formula & symmetry & theory & excess enthalpy over a mechanical mixture of Cm Hf3SSe3Te2 and Cm Zr3SSe3Te2 [meV/atom] \\
\hline
Hf2SSe3Te2Zr & Cm & r2SCAN+D3(BJ) & -0.515 \\